| formula | space group | system | functional | remark | result |
|---|---|---|---|---|---|
| GdPd2Si2(112) slab | I4/mmm | slab: large | RPBE | - | ΔE_H (RPBE) -0.27 eV; energy of adsorption of CO (GGA-RPBE) -0.729 eV; RPBE adsorption energy difference ΔE_H − ΔE_CO 0.46 eV |
| NaTi2O4 | Pnma | (001) surface | RPBE | - | ΔE_H (RPBE) 0.039 eV |
| Dy2Cu12Ga5(11-20) slab | R-3m | - | RPBE | - | ΔE_H (RPBE) -0.75 eV; ΔE_S (RPBE) -2.83 eV; hydrogen adsorption energy minus sulfur adsorption energy calculated with the RPBE functional 2.09 eV |
| SrNi4Zn8(100) slab | I4/mmm | - | RPBE | relaxed again to a volume 8% larger than its try's | ΔE_H (RPBE) -0.31 eV; energy of adsorption of CO (GGA-RPBE) -1.201 eV; RPBE adsorption energy difference ΔE_H − ΔE_CO 0.90 eV |
| Zr6Ni7Al16(111) slab | Fm-3m | slab: large | RPBE | - | ΔE_H (RPBE) -1.27 eV |
| Pt2ZnIn2 | P-3m1 | (0001) surface | RPBE | - | ΔE_H (RPBE) -0.14 eV; energy of adsorption of CO (GGA-RPBE) -0.541 eV; RPBE adsorption energy difference ΔE_H − ΔE_CO 0.40 eV |
| ScCu4P2(211) slab | P42/mnm | - | RPBE | - | ΔE_H (RPBE) -0.40 eV |
| MgNi3B2(10-10) slab | P6422 | - | RPBE | - | ΔE_H (RPBE) -0.81 eV |
| Pd2PbBi(001) slab | Cmc21 | slab: large | RPBE | - | ΔE_H (RPBE) 0.08 eV; energy of adsorption of CO (GGA-RPBE) -0.56 eV; RPBE adsorption energy difference ΔE_H − ΔE_CO 0.64 eV |
| Co2TiGe(110) slab | Fm-3m | - | RPBE | - | ΔE_H (RPBE) -0.67 eV; ΔE_S (RPBE) -2.576 eV; hydrogen adsorption energy minus sulfur adsorption energy calculated with the RPBE functional 1.91 eV |
| ZrCuSn(010) slab | Pnma | slab: large | RPBE | - | ΔE_H (RPBE) -0.90 eV |
| MnNi3Ge2(100) slab | P21/m | slab: large | RPBE | - | ΔE_H (RPBE) 0.30 eV; ΔE_Cl (RPBE) -0.41 eV; hydrogen adsorption energy minus chlorine adsorption energy calculated with the RPBE functional 0.72 eV |
| Cu3Au-type TiZn3(111) slab | - | - | RPBE | - | ΔE_H (RPBE) -0.22 eV; energy of adsorption of OH (GGA-RPBE) -1.21 eV; RPBE adsorption energy difference ΔE_H − ΔE_OH 0.98 eV |
| HgIn4Se3(010) slab | Pmn21 | - | RPBE | relaxed again to a volume 14% larger than its try's | ΔE_H (RPBE) 0.59 eV |
| Ca3YTe4(01-18) slab | R-3m | slab: large | RPBE | - | ΔE_H (RPBE) 0.06 eV |
| froodite (PdBi2) | - | (100) face | RPBE | - | ΔE_H (RPBE) 0.57 eV; ΔE_O (RPBE) 1.48 eV; hydrogen adsorption energy minus oxygen adsorption energy calculated with the RPBE functional -0.91 eV |
| Hf2Be17 | R-3m | (0001) surface | RPBE | - | ΔE_H (RPBE) -0.75 eV; ΔE_S (RPBE) -3.16 eV; hydrogen adsorption energy minus sulfur adsorption energy calculated with the RPBE functional 2.41 eV |
| Zr5Sn3(10-10) slab | P63/mcm | slab: large | RPBE | - | ΔE_H (RPBE) -0.807 eV |
| HfNb2Mo | Immm | - | RPBE | - | ΔE_H (RPBE) -0.95 eV |
| β-Cu2V2O7(11-1) slab | C2/c | slab: large | RPBE | relaxed again into space group C2/m, with a volume 30% larger than its try's | ΔE_H (RPBE) -1.11 eV |
| PaTiTc2 | Fm-3m | (110) surface | RPBE | - | ΔE_H (RPBE) -0.78 eV; ΔE_S (RPBE) -2.63 eV; hydrogen adsorption energy minus sulfur adsorption energy calculated with the RPBE functional 1.85 eV |
| MnNi6Al(112) slab | P4/mmm | - | RPBE | - | ΔE_H (RPBE) -0.61 eV |
| SrCu2As2(103) slab | I4/mmm | - | RPBE | - | ΔE_H (RPBE) 0.50 eV; ΔE_O (RPBE) 0.29 eV; hydrogen adsorption energy minus oxygen adsorption energy calculated with the RPBE functional 0.21 eV |
| Tb4Bi3Te | I4/mmm | - | RPBE | +0.48 eV on another face | ΔE_H (RPBE) 0.17 eV |